wurtzite AlN, iridium dopant on an aluminum site, charge 0, spin 1, about C3v symmetry, nucleus: Al with 4 N at 1.89 to 1.90 Å, 5.4 Å from the atom with the most spin, mean of 3 alike by PBEsol on HSE06 geometries → quadrupole coupling eQVzz/h of ²⁷Al 1.78 MHz, net spin on the atom (in its Voronoi cell) 0.001 electrons